Computed values

Calculations on PdSn3Bi3 (I4mm) with PET-MAD-S 1.6 (machine-learned potential) (remark: without LO-TO splitting) yield an ω_max(Γ) of 120 1/cm.
Calculations on NiSeTe (P2₁3, cubic) with PET-OMat-S (machine-learned potential) (remark: without LO-TO splitting) yield an ω_max(Γ) of 184 1/cm.